Within r2SCAN, Hf2PdCu [P4/mmm] is found to have a resistivity times mean free path along worst axis of 10.1 ×10⁻¹⁶ Ω m².